Simulation summary

interstitial H close to the interface of HfO2 on the In-terminated (001) surface of InP, 6.2 Å into the InP from interface 2, the lower cation-terminated (001) face of InP against HfO2, bonded to 1 P at charge +1, bonded to 1 In at charge -1 | HSE (remark: one site in one model; this method missed its lab check) | isotropic In-115 hyperfine coupling of the atom with the most spin (charge state 0): 3791.0 MHz